The reaction O-ZnCl* + H2O → O-Zn(OH)* + HCl (co-reactant's ligand exchange; following O-H* + ZnCl2 → O-ZnCl* + HCl; the grafted Zn is bonded to one O and one OH of the surface) on α-cristobalite SiO2(101) with 4.9 single silanols per nm² (1.63 nm² cell) was studied in transition-state theory on rev-vdW-DF2//r²SCAN+rVV10 (remark: r2SCAN+rVV10 missed its lab check on barriers; the products lie above the transition state), where its log10(r/s⁻¹) per free site from the gas at 1 Torr and 200 °C equals -1.2, its log10(r/s⁻¹) per free site from the gas at 1 Torr and 300 °C equals -0.7, its log10(r/s⁻¹) per free site from the gas at 1 Torr and 400 °C equals -0.3, its base-10 logarithm of the forward reaction rate constant (s⁻¹) from the adsorbed complex at 100 °C equals -2.9, its base-10 logarithm of the forward reaction rate constant (s⁻¹) from the adsorbed complex at 200 °C equals 0.3 and its base-10 logarithm of the forward reaction rate constant (s⁻¹) from the adsorbed complex at 300 °C equals 2.3. The reaction SiCl4(g) → SiCl3* + Cl* (dissociative adsorption) at two top atoms that face each other across a trough (bare Si and bare Si) on H/Si(110) surface, H-covered everywhere but the reaction site (1.25 nm² cell) was studied in transition-state theory on rev-vdW-DF2//r²SCAN+rVV10 (remark: r2SCAN+rVV10 missed its lab check on barriers), where its log10(rate/s⁻¹) per free site from the gas at 1 Torr, 400 °C equals 0.9, its log10(rate/s⁻¹) per free site from the gas at 1 Torr, 600 °C equals 1.2, its log10(rate/s⁻¹) per free site from the gas at 1 Torr, 800 °C equals 1.5, its log10(rate/s⁻¹) per free site from the gas at 1 Torr, 1000 °C equals 1.7, its log10 of the surface reaction rate constant in s⁻¹, starting from the adsorbed state, at 400 °C equals 9.6 and its log10 of the surface reaction rate constant in s⁻¹, starting from the adsorbed state, at 600 °C equals 10.3. Within transition-state theory on RPBE//r²SCAN+rVV10, the etch step (*Ge)(*GeH)2GeF + H2O(g) → (*GeH)2GeF(OH) + *GeH (H2O breaking the Ge-Ge back bond) on H/Ge(110) at a coverage of one H on every top-layer Ge atom (1.36 nm² cell) (remark: r2SCAN+rVV10 missed its lab check on barriers) is found to have a log10(r/s⁻¹) for barrier crossing per vacant site from the gas at 1 Torr and 25 °C of -20.6, a log10(r/s⁻¹) for barrier crossing per vacant site from the gas at 1 Torr and 250 °C of -10.8 and a log10(r/s⁻¹) for barrier crossing per vacant site from the gas at 1 Torr and 600 °C of -5.4.